MgIn2GeO6 (R3); r2SCAN+U; theoretical density 6.38 g/cm^3
MnAuSi2 (Pmmn); DFT (r2SCAN); theoretical density 9.68 g/cm^3; decomposition energy (negative if stable) 68 meV atom⁻¹; cohesive energy 4.13 eV per atom; DOS(EF) 0.22 per eV per atom
ScTiCo2 (Fm-3m); DFT (r2SCAN); theoretical density 6.10 g/cm^3; decomposition energy (negative if stable) 33 meV atom⁻¹; cohesive energy 4.88 eV per atom; DOS(EF) 0.36 per eV per atom
VRh (Pm-3m); DFT (r2SCAN); theoretical density 9.17 g/cm^3; decomposition energy (negative if stable) 145 meV atom⁻¹; cohesive energy 5.35 eV per atom; DOS(EF) 1.08 per eV per atom